First-principles data

At the hybrid DFT (HSE06) level, MoRuAl (I4mm) (remark: doubtful: it includes the strain energy of another functional's geometry) shows a formation energy per atom of -0.45 eV per atom.

According to BEEF-vdW, HfSnSe4 (C2/m) has a formation energy per atom of -0.78 eV per atom.

According to DFT (PBEsol), Lu3Ag2Al (P-3m1) has a formation energy per atom of -0.34 eV per atom.

According to r²SCAN+D3(BJ), Rb2BaCd2O4 (C2/m) (remark: doubtful: it includes the strain energy of another functional's geometry) has a formation energy per atom of -1.64 eV per atom.

At the DFT (PBEsol) level, Ba2SrMgS4 (P2/m) shows a formation energy per atom of -1.90 eV per atom.

According to PET-OMAD-S (machine-learned potential), ZrInSi2 (P4/mmm) has a formation energy per atom of -0.20 eV per atom.

At the PET-OMAD-S (machine-learned potential) level, ZnHgSn2P3Sb (P1) shows a formation energy per atom of -0.03 eV per atom.

At the PET-OMat-S (machine-learned potential) level, TaTiSi (P-62m) shows a formation energy per atom of -0.63 eV per atom.

According to SevenNet-0 (machine-learned potential), Zn2Ga3InO8 (R-3m) has a formation energy per atom of -1.72 eV per atom.

According to PET-OMAD-S (machine-learned potential), ZrTaNb2 (Fm-3m) has a formation energy per atom of 0.07 eV per atom.

At the BEEF-vdW level, MoNi2Ru (P4/mmm) shows a formation energy per atom of 0.11 eV per atom.

At the WC level, ScRuNiSn (F-43m) shows a formation energy per atom of -0.51 eV per atom.

According to r²SCAN+D3(BJ)-ATM, Na2La2SeS3 (Cm) (remark: doubtful: it includes the strain energy of another functional's geometry) has a formation energy per atom of -2.16 eV per atom.

At the MS-PBEl level, Mg2Pd3As (R-3m) shows a formation energy per atom of -0.65 eV per atom.

At the r²SCAN+D4 level, Ca2Ag (I4/mmm) shows a formation energy per atom of -0.14 eV per atom.

At the DFT (PBEsol) level, TiNb2CN2 (P3m1) shows a formation energy per atom of -1.01 eV per atom.

At the PET-OMAD-S (machine-learned potential) level, Li2HgSnSSe3 (Cm) shows a formation energy per atom of -0.69 eV per atom.

According to DFT (PBEsol), Ga3AlN2As2 (Cm) has a formation energy per atom of -0.28 eV per atom.

According to RPA@r²SCAN, CuAg2In (I4/mmm) has a formation energy per atom of -0.02 eV per atom.

According to DFT (r2SCAN), SrLaPd2As2 (P-3m1) has a formation energy per atom of -1.27 eV per atom.

At the SCAN level, ScTiAl6 (P4/mmm) (remark: doubtful: it includes the strain energy of another functional's geometry) shows a formation energy per atom of -0.44 eV per atom.

At the DFT (r2SCAN) level, Zn3Si (P63/mmc) shows a formation energy per atom of 0.28 eV per atom.

According to PET-OMat-S (machine-learned potential), CsKFeGeTe4 (I222) has a formation energy per atom of -0.45 eV per atom.

At the hybrid DFT (HSE06) level, MgCdZn5Te7 (R3m) shows a formation energy per atom of -0.66 eV per atom.